Calculated properties

## CuGaLaSr [F-43m]
PBEsol results
formation energy per atom: -0.2 eV atom⁻¹

## Y2RhSi [Amm2]
rev-vdW-DF2 results
formation energy per atom: -0.8 eV atom⁻¹